First-principles data

Crystal	Case	Theory	Remark	Fermi-referenced Ti 2p3/2 XPS binding energy calibrated to a single measured peak [eV]
TiN(100) (clean surface)	surface Ti atom (bonded to 5 N, and to N of the adsorbate; 0.1 Å below the adsorbate-free surface's top heavy atom; one of 2 alike) beside reacted NF3 (split into N (on N and Ti) and 3 × F (on Ti)), surface coverage 0.86 nm⁻²	RPBE ΔSCF on r2SCAN+rVV10 geometries	its lab check passed, but had no case like this; its calibration, in a metal, may not carry over; other products may be lower	454.87
clean C54-TiSi₂(001) slab	surface Ti atom (bonded to 8 Si, and to Cl of the adsorbate; level with the adsorbate-free surface's top heavy atom; one of 3 alike) beside reacted SiHCl3 (split into Cl2HSi (on Si and Ti) and Cl (on Ti)), surface coverage 0.64 nm⁻²	RPBE ΔSCF on r2SCAN+rVV10 geometries	its lab check passed, but had no case like this; the thin slab distorts; the surface is metastable, as it has a lower form; its calibration, in a metal, may not carry over; other products may be lower	453.92